{"compound": "Zr2N2O", "space_group": "I4/mmm", "system": "+3% biaxial strain in the (100) plane", "method": "GGA-PBEsol", "remark": "without LO-TO splitting", "highest zone-center phonon [cm⁻¹]": 695}
{"compound": "NiCo2Sn2", "space_group": "Pmma", "method": "PET-OMat-S (machine-learned potential)", "remark": "without LO-TO splitting", "highest zone-center phonon [cm⁻¹]": 272}
{"compound": "Sc2GeS4", "space_group": "C2/m", "method": "MACE-MPA-0 (machine-learned potential)", "remark": "without LO-TO splitting", "highest zone-center phonon [cm⁻¹]": 313}
{"compound": "AlIr6Li5", "space_group": "No. 71", "method": "GGA-PBEsol", "remark": "without LO-TO splitting", "highest zone-center phonon [cm⁻¹]": 562}
{"compound": "InZr4Hf", "space_group": "No. 123", "method": "PET-OMat-S (machine-learned potential)", "remark": "without LO-TO splitting", "highest zone-center phonon [cm⁻¹]": 166}
{"compound": "AlNi2V", "space_group": "No. 123", "system": "biaxially strained by -1% in the (001) plane", "method": "GGA-PBEsol", "remark": "without LO-TO splitting", "highest zone-center phonon [cm⁻¹]": 336}
{"compound": "MgZrSe2", "space_group": "P63/mmc", "method": "SOGGA11", "remark": "without LO-TO splitting", "highest zone-center phonon [cm⁻¹]": 352}
{"compound": "ZnMg3CsPAs2", "space_group": "No. 25", "method": "GGA-PBEsol", "remark": "without LO-TO splitting", "highest zone-center phonon [cm⁻¹]": 324}
{"compound": "YMnIn", "space_group": "C2/m", "method": "GGA-PBEsol", "remark": "without LO-TO splitting", "highest zone-center phonon [cm⁻¹]": 372}
{"compound": "CoNiAl2", "space_group": "Amm2", "method": "PET-OMat-S (machine-learned potential)", "remark": "without LO-TO splitting", "highest zone-center phonon [cm⁻¹]": 408}
{"compound": "GaHg2NaO4", "space_group": "No. 121", "method": "GGA-PBEsol", "remark": "without LO-TO splitting", "highest zone-center phonon [cm⁻¹]": 602}
{"compound": "CsScCuF6", "space_group": "P312", "method": "SevenNet-0 (machine-learned potential)", "remark": "without LO-TO splitting", "highest zone-center phonon [cm⁻¹]": 453}
{"compound": "BiIn2Ag", "space_group": "No. 160", "method": "SevenNet-0 (machine-learned potential)", "remark": "without LO-TO splitting", "highest zone-center phonon [cm⁻¹]": 106}
{"compound": "CaBeTe2", "space_group": "No. 122", "method": "MACE-MPA-0 (machine-learned potential)", "remark": "without LO-TO splitting", "highest zone-center phonon [cm⁻¹]": 459}
{"compound": "Pt3AuY2", "space_group": "No. 99", "method": "HSE12", "remark": "without LO-TO splitting", "highest zone-center phonon [cm⁻¹]": 177}
{"compound": "CuPdV3", "space_group": "No. 107", "method": "PET-OMat-S (machine-learned potential)", "remark": "without LO-TO splitting", "highest zone-center phonon [cm⁻¹]": 299}
{"compound": "RhCrCoSe4", "space_group": "No. 8", "method": "PET-OMat-S (machine-learned potential)", "remark": "without LO-TO splitting", "highest zone-center phonon [cm⁻¹]": 249}
{"compound": "HgAg2SiSeTe3", "space_group": "No. 8", "method": "GGA-PBEsol", "remark": "without LO-TO splitting", "highest zone-center phonon [cm⁻¹]": 381}
{"compound": "C5H5Br5", "space_group": "P21/c", "system": "at 8 GPa", "method": "rVV10", "remark": "without LO-TO splitting", "highest zone-center phonon [cm⁻¹]": 3098}
{"compound": "Ga4Ag3Pt", "space_group": "No. 146", "method": "SevenNet-l3i5 (machine-learned potential)", "remark": "without LO-TO splitting", "highest zone-center phonon [cm⁻¹]": 219}
{"compound": "Pt7Nb6", "space_group": "No. 166", "method": "PET-OMat-S (machine-learned potential)", "remark": "without LO-TO splitting", "highest zone-center phonon [cm⁻¹]": 258}
{"compound": "CuBaSi2", "space_group": "No. 63", "method": "r2SCAN meta-GGA", "remark": "without LO-TO splitting", "highest zone-center phonon [cm⁻¹]": 354}
{"compound": "Al2Co", "space_group": "No. 225", "method": "DFT-LDA", "remark": "without LO-TO splitting", "highest zone-center phonon [cm⁻¹]": 339}
{"compound": "VKHFI2", "space_group": "No. 47", "method": "SevenNet-0 (machine-learned potential)", "remark": "without LO-TO splitting", "highest zone-center phonon [cm⁻¹]": 1445}
{"compound": "TlNa2Cl5", "space_group": "No. 107", "method": "PET-OMAD-S (machine-learned potential)", "remark": "without LO-TO splitting", "highest zone-center phonon [cm⁻¹]": 284}
{"compound": "AlCd2LiSe4", "space_group": "No. 82", "method": "GGA-PBEsol", "remark": "without LO-TO splitting", "highest zone-center phonon [cm⁻¹]": 369}
{"compound": "MoAlN2", "space_group": "No. 51", "method": "MACE-MPA-0 (machine-learned potential)", "remark": "without LO-TO splitting", "highest zone-center phonon [cm⁻¹]": 616}
{"compound": "ZrSi5N8", "space_group": "F-43m", "method": "SevenNet-0+D3(BJ) (machine-learned potential)", "remark": "without LO-TO splitting", "highest zone-center phonon [cm⁻¹]": 1115}
{"compound": "ZnAg2BaSb", "space_group": "No. 44", "method": "GGA-PBEsol", "remark": "without LO-TO splitting", "highest zone-center phonon [cm⁻¹]": 183}
{"compound": "LiVRuSi", "space_group": "F-43m", "method": "r2SCAN meta-GGA", "remark": "without LO-TO splitting", "highest zone-center phonon [cm⁻¹]": 507}
{"compound": "Al6AgCo", "space_group": "No. 160", "method": "SevenNet-0 (machine-learned potential)", "remark": "without LO-TO splitting", "highest zone-center phonon [cm⁻¹]": 355}
{"compound": "Hf5Ta4", "space_group": "No. 164", "method": "HSE06 hybrid DFT", "remark": "without LO-TO splitting", "highest zone-center phonon [cm⁻¹]": 179}